crystal & theory & remark & result \\
\hline
HfAlON glass (24.1 at.% Hf, 16 at.% Al, 35.3 at.% O and 24.6 at.% N) & r²SCAN+rVV10 & a learned potential made the glass & specific mass 7.72 g/cc \\
Se-Ge-Ga-Si glass (22 at.% Ge, 13 at.% Ga and 9 at.% Si, balance Se) & a learned potential & - & specific mass 4.317 g/cc; atomic number density 36.211 atoms/nm³; mean coordination number (MCN) 3.019 \\
amorphous In90Sn10 oxide & r²SCAN+rVV10 & a learned potential made the glass & gravimetric density 6.857 g/cc; elastic modulus (E) 112.836 GPa; ⟨CN_cation⟩ 5.646; mean bond length 2.149 Å; formation energy per atom -1.777 eV atom⁻¹ \\
amorphous Nb63Zr22Ti10Si5 oxide & r²SCAN+rVV10 & a learned potential made the glass & gravimetric density 4.370 g/cc; elastic modulus (E) 84.246 GPa; ⟨CN_cation⟩ 5.669; mean bond length 1.981 Å; formation energy per atom -3.053 eV atom⁻¹ \\
amorphous W50N30Si20 & DFT-r2SCAN & a learned potential made the glass & specific mass 12.6 g/cc \\
non-crystalline Fe-Al-Co-B (20 at.% Al, 20 at.% Co and 15 at.% B, balance Fe) & DFT-r2SCAN & a learned potential made the glass & specific mass 6.54 g/cc \\
amorphous As22Si19S59 & a learned potential & - & specific mass 2.232 g/cc; atomic number density 32.994 atoms/nm³; mean coordination number (MCN) 2.612 \\
aluminum silicon hafnium oxide glass (Si/(Al+Si+Hf) = 0.28, Hf/(Al+Si+Hf) = 0.23) & r²SCAN+rVV10 & a learned potential made the glass & specific mass 4.48 g/cc \\
non-crystalline Fe-Nb-B (16 at.% Nb and 12 at.% B, balance Fe) & DFT-r2SCAN & a learned potential made the glass & specific mass 7.73 g/cc \\
boron germanium silicon oxide glass (Ge/(B+Ge+Si) = 0.34, Si/(B+Ge+Si) = 0.3) & r²SCAN+rVV10 & a learned potential made the glass & specific mass 2.65 g/cc \\
HfScSiON glass (30.5 at.% Hf, 4.5 at.% Sc, 2.2 at.% Si, 43.9 at.% O and 18.8 at.% N) & r²SCAN+rVV10 & a learned potential made the glass & specific mass 8.82 g/cc \\
Se-Sb-As-S glass (17 at.% Sb, 11 at.% As and 11 at.% S, balance Se) & r²SCAN+rVV10 & a learned potential made the glass & specific mass 4.53 g/cc \\